Simulation summary

amorphous phase of ZnSnO₃, reaction Zn-O + H2 → Zn-H + H-O of one molecule with one Zn-O bond, one site chosen for a low-lying TS, bond length 2.07 Å, attacked Zn neighbors: 4 O, leaving O neighbors: 3 Zn + 1 Sn, angles to the bond: 97°, 111°, 125° | transition-state theory on r2SCAN+rVV10 (remark: not checked against measurements; a learned potential made the glass; other bonds change too; the search is unsure in glasses with a metal; reducing the cations instead may be far more favourable; includes a lasting rearrangement of the glass; no tunnelling or back reaction) | log10 of the rate per bond in s⁻¹ (in equilibrium with the gas at 1 bar, 400 °C): 0.3 | log10 of the rate per bond in s⁻¹ (in equilibrium with the gas at 1 bar, 900 °C): 2.9